Calculated properties

crystal, symmetry, theory, ε′(633 nm), absorptive part ε2 of the complex permittivity for 633 nm light
Ni2RhInB, P4/mmm, r2SCAN, -0.97, 15
Mg2ZrCo, P4mm, r2SCAN, 0.47, 21
Pd6Ag5Sn, P2/m, r2SCAN, -8.4, 16
ScNiAl, Pnma, r2SCAN, -0.34, 22
CaAu4ZnGa2, R-3m, r2SCAN, -12, 18
Mg4Pd2Ga5, P2/m, r2SCAN, -21, 19
YPdCu4, P-6m2, r2SCAN, -7.2, 11
MgAg2Ga3, Cmmm, r2SCAN, -33, 16